Computed values

compound  symmetry  case  method  remark  D(E) averaged from about 0.4 eV below to about 0.4 eV above E<sub>F</sub> [states/eV per atom]
TiV<sub>2</sub>Co<sub>9</sub>  P4/mmm, No. 123  neutral Co vacancy (Vac<sub>Co</sub>) (site 1 of 4), 48-atom cell  LDA  -  1.199
Ba<sub>2</sub>AuSn<sub>3</sub>  Fmmm, No. 69  -  OFR2  -  0.375
Mo3S3I  R-3  Se substituting for I, 1 in 4  HSE06  -  0.367
Pd2In3  P-3m1  Re substituting for Pd, 1 in 12  HSE06  doubtful  0.283
V<sub>2</sub>AlN  P6<sub>3</sub>/mmc, No. 194  neutral Al on the vanadium site (Al<sub>V</sub>), 32-atom cell  r²SCAN  -  0.659
Ti3Zn2O  P4132  -  HISS  -  0.604
LaZr<sub>2</sub>CrN<sub>4</sub>  P2<sub>1</sub>/m, No. 11  -  r²SCAN  -  0.446
Ba<sub>2</sub>As  Fm-3m, No. 225  neutral Ba vacancy (V<sub>Ba</sub>), 24-atom cell  SOGGA  -  0.682